DFT results

Compound, Symmetry, Case, Theory, Remark, Isotropic hyperfine constant a(²⁵Mg) [MHz], ²⁵Mg axial hyperfine parameter b (A∥ = a + 2b) [MHz]
magnesium oxide (MgO), Fm3̄m, "V_O–V_O center, charge +1, spin 1/2, about D2h symmetry, nucleus: Mg with 5 O at 2.05 to 2.10 Å, 3.09 Å from the atom with the most spin, mean of 4 alike", HSE06, the isotropic part lacks core polarization, -7.80, -0.95